First-principles data

We ran r2SCAN+rVV10 on ordered WTe₀.₅SeS₀.₅ (space group P3m1) and found that its n(W 5d) per atom summed over filled states is 5.0, its normalized first moment of the occupied W 5d projected density of states about the VBM is -3.45 eV, its n(Te 5s) per atom summed over filled states is 1.8, its normalized first moment of the occupied Te 5s projected density of states about the VBM is -11.46 eV, its n(Te 5p) per atom summed over filled states is 4.1 and its normalized first moment of the occupied Te 5p projected density of states about the VBM is -3.48 eV.
We ran HSE on K3VBr6 (space group R-3c) and found that its calculated lowest direct bandgap is 2.90 eV.